Simulation summary

## In4Sb3As in P-43m
r2SCAN+D4 results
ΔE_mix vs. F-43m InSb and F-43m InAs: 17.51 meV per atom

## ordered InSb0.25As0.75 in P-43m
WC results
ΔE_mix vs. F-43m InSb and F-43m InAs: 16.89 meV per atom

## In2SbAs in P-4m2
GGA-PBE results
ΔE_mix vs. F-43m InSb and F-43m InAs: 21.08 meV per atom